1. F-43m GaP host with zinc incorporated at 3.12% of the gallium lattice positions (7.7×10²⁰ cm⁻³), periodically repeated neutral dopants, lattice constants fixed at the undoped r2SCAN values, no SOC: LAK on r2SCAN geometries (remark: the same calculation in HSE06 missed its lab check) optical effective mass of the undoped host at the same hole concentration in the rigid-band approximation 0.486 m0, rigid-band unscreened plasma energy of the pristine host at equal hole density 1.48 eV
2. Mg-substituted BAs (F-43m, B-site dopant fraction 3.12%, dopant concentration 1.1×10²¹ cm⁻³), periodically repeated neutral dopants, lattice constants fixed at the undoped r2SCAN values, no SOC: LAK on r2SCAN geometries (remark: the same calculation in HSE06 missed its lab check) optical effective mass of the undoped host at the same hole concentration in the rigid-band approximation 0.357 m0, rigid-band unscreened plasma energy of the pristine host at equal hole density 2.10 eV
3. Ge-substituted AlSb (F-43m, Sb-site dopant fraction 6.25%, dopant concentration 1.1×10²¹ cm⁻³), periodically repeated neutral impurity, at the pure host's r2SCAN+rVV10 lattice constants, SOC not included: r2SCAN meta-GGA (remark: the same calculation in HSE06 missed its lab check) optical effective mass of the undoped host at the same hole concentration in the rigid-band approximation 0.443 m0, rigid-band unscreened plasma energy of the pristine host at equal hole density 1.83 eV
4. C-substituted BP (F-43m, B-site dopant fraction 6.25%, dopant concentration 2.7×10²¹ cm⁻³), periodically repeated neutral dopants, lattice constants fixed at the undoped r2SCAN values, no SOC: HSE06 on r2SCAN geometries (remark: this method missed its lab check) Drude effective mass of the dopant-free host with as many conduction electrons, modelled with rigid bands 0.433 m0, ħω_p (unscreened, undoped host in the RBA, equal electron density) 2.92 eV
5. Be-substituted AlSb (F-43m, Al-site dopant fraction 6.25%, dopant concentration 1.1×10²¹ cm⁻³), periodically repeated neutral impurity, at the pure host's r2SCAN+rVV10 lattice constants, SOC not included: TASK on r2SCAN geometries (remark: the same calculation in HSE06 missed its lab check) optical effective mass of the undoped host at the same hole concentration in the rigid-band approximation 0.435 m0, rigid-band unscreened plasma energy of the pristine host at equal hole density 1.84 eV
6. InAlP2:Zn (P-4m2, [Zn] = 6.8×10²⁰ cm⁻³, 6.25% of In sites), ordered-alloy model without spin-orbit coupling, periodic arrangement of neutral dopant atoms, undoped bulk r2SCAN cell dimensions: HSE06 on r2SCAN geometries (remark: this method missed its lab check) optical effective mass of the undoped host at the same hole concentration in the rigid-band approximation 0.637 m0, rigid-band unscreened plasma energy of the pristine host at equal hole density 1.21 eV
7. F-43m GaP host with selenium incorporated at 3.12% of the phosphorus lattice positions (7.7×10²⁰ cm⁻³), periodically repeated neutral dopants, lattice constants fixed at the undoped r2SCAN values, no SOC: TASK on r2SCAN geometries (remark: the same calculation in HSE06 missed its lab check; the sampled k-points may miss some valleys) electron optical mass in the jellium-doped pure host at equal carrier density 0.402 m0, unscreened plasma energy Ep of the undoped host with an equal conduction-electron density on a uniform positive background 1.63 eV
8. 2H-MoSe2 (P63/mmc) with 6.25% of the Se atoms replaced by I (2.0×10²¹ cm⁻³), bulk layered host at its undoped r2SCAN+rVV10 lattice constants, regularly spaced neutral dopants, without spin-orbit effects: TASK on r2SCAN+rVV10 geometries (remark: the same calculation in HSE06 missed its lab check) Drude effective mass of the dopant-free host with as many conduction electrons, modelled with rigid bands 0.869 m0, ħω_p (unscreened, undoped host in the RBA, equal electron density) 1.79 eV